Within DD-PBE0 on HSE06 geometries, zirconium substituting for yttrium paired with the hydrogen interstitial in C-type yttrium sesquioxide (q = -1, S = 1/2, 6-fold coordinated Y site with a mean O–Y distance of 2.28 Å, approximate C1 symmetry) is found to have a total spin-up minus spin-down population of the H atoms of 0.00 electrons, a total spin-up minus spin-down population of the O atoms of 0.36 electrons, a total spin-up minus spin-down population of the Y atoms of 0.21 electrons and a total spin-up minus spin-down population of the Zr atoms of 0.43 electrons. Niobium substituting for zirconium paired with the hydrogen interstitial in monoclinic zirconium(IV) oxide (q = +1, S = 1/2, approximately C1 symmetry) was studied in HSE06, where its total spin-up minus spin-down population of the H atoms equals 0.02 electrons, its total spin-up minus spin-down population of the Nb atoms equals 0.76 electrons, its total spin-up minus spin-down population of the O atoms equals 0.19 electrons and its total spin-up minus spin-down population of the Zr atoms equals 0.04 electrons. Within DD-PBE0 on HSE06 geometries, tungsten substituting for hafnium paired with the hydrogen interstitial in ordered Hf0.5Zr0.5O2 [Pc, No. 7] (polar orthorhombic phase, alternating Hf/Zr (001) layers, charge state 0, S = 1/2, approximately C1 symmetry) is found to have a total spin-up minus spin-down population of the H atoms of -0.01 electrons, a total spin-up minus spin-down population of the Hf atoms of 0.01 electrons, a total spin-up minus spin-down population of the O atoms of 0.19 electrons, a total spin-up minus spin-down population of the W atoms of 0.78 electrons and a total spin-up minus spin-down population of the Zr atoms of 0.03 electrons.